According to HSE06, Al1 Br3 Ca1 Te1 (No. 156) has a calculated least direct gap of 3.70 eV.
At the HSE06 level, KNaHg2F6 (R3) shows a calculated least direct gap of 3.13 eV.
At the HSE06 level, ordered Sr0.5Ca0.5O (No. 141) shows a calculated least direct gap of 5.01 eV, a density of 4.28 g/cm³ and an energy above competing phases of 32 meV/atom.
At the r²SCAN level, RbAsTe2 (R-3m) shows a calculated least direct gap of 1.29 eV.
According to HSE06+D3, SbF3 (antimony(III) fluoride) (No. 63) has a calculated least direct gap of 4.99 eV, a density of 4.96 g/cm³ and an energy above competing phases of 112 meV/atom. In the lab, SbF3 (orthorhombic, Ama2) shows a density of 4.379 g/cm³ (294 K).
At the r²SCAN level, Cs1 Ga1 O2 (No. 122) shows a calculated least direct gap of 3.92 eV.
According to HSE06, Cr1 Cs1 F7 (No. 146) has a calculated least direct gap of 2.93 eV.
At the r2SCAN+rVV10 level, ordered Na2.5Li0.5Bi (No. 25) shows a calculated least direct gap of 0.24 eV.
According to HSE06, Si2(CN2)N2 (Aea2) has a calculated least direct gap of 5.82 eV.
According to HSE06, Hg1 I1 Lu1 Se1 (No. 63) has a calculated least direct gap of 1.54 eV.
At the HSE06 level, BaMoO4 (barium molybdate(VI)) (No. 174) shows a calculated least direct gap of 4.08 eV. Experimentally, BaMoO4 (scheelite, I41/a) has an optical gap of 4.5 eV (powder, ball-milled 5 h at 500 rpm, crystallite size 24 nm, UV-Vis absorption).
At the HSE06 level, Ga1 In1 Li2 O4 (No. 7) shows a calculated least direct gap of 3.97 eV.
At the HSE06 level, Pb2ZnI6 (Pm) shows a calculated least direct gap of 3.20 eV.
According to HSE06, Bi1 Ga1 Se3 (No. 8) has a calculated least direct gap of 2.04 eV and a calculated band gap with spin-orbit coupling of 1.50 eV.
According to HSE06, N2 S1 Th1 Zr1 (No. 156) has a calculated least direct gap of 2.51 eV.
According to HSE06, chalcopyrite cadmium tin diarsenide (No. 122) has a calculated least direct gap of 0.28 eV. In experiments on it, the band gap is 0.26 eV (chalcopyrite).